DFT results

## Y$_2$Sn$_3$ [Cmcm]
r2SCAN+SOC results
calculated band gap: 0.00 eV

## RbAg$_3$S$_2$ [C2/m]
TPSSh results
calculated band gap: 0.98 eV

## hexagonal Al$_{3}$Fe$_{2}$Ce [No. 191]
DFT (LDA) results
remark: not the ground state
calculated band gap: 0.00 eV

## Rb4HfSe4 [I-42m], +1.5% biaxial strain in the (001) plane
DFT-HSE06 results
calculated band gap: 2.93 eV